Computed values

r2SCAN+rVV10 run on Ta2V2C3Si in R3m, rhombohedral finished: electronic density of states near the Fermi level (within about 0.2 eV) = 0.555 states/eV per atom
LDA (VWN) run on Pt2SnTe6 in P-3m1, trigonal finished: electronic density of states near the Fermi level (within about 0.2 eV) = 0.489 states/eV per atom
DFT-PBEsol run on LaLuO3 in P3m1, +2% biaxial strain in the (0001) plane, other dimensions held finished: ⟨dNN⟩ = 2.286 Å, shortest La nearest-neighbour distance = 2.363 Å, longest center-to-vertex distance in the La coordination polyhedron = 2.637 Å
DFT-PBEsol run on Li2Mg2CO in R3m, rhombohedral, under an applied pressure of 3 GPa finished: volume = 10.9 Å^3/atom
SevenNet-l3i5 (machine-learned potential) run on CsLaIrO4 in I4mm finished: ΔEf = -1.69 eV/atom
DFT-r2SCAN run on Ga3Se2S, two-dimensional (2D) nanosheet finished: ionisation energy = 6.20 eV
SevenNet-0+D3(BJ) (machine-learned potential) run on YSi2NbO8 in I-4, tetragonal (remark: without LO-TO splitting) finished: top zone-centre optical mode = 847 cm⁻¹
DFT-r2SCAN run on In3Cu5O4 in Cm, monoclinic finished: unit-cell parameter a = 5.933 Å, cell length b = 6.220 Å, length of lattice vector c = 10.30 Å, density = 6.348 g/cm3, ⟨dNN⟩ = 1.923 Å, conventional unit cell angle β = 90.71 deg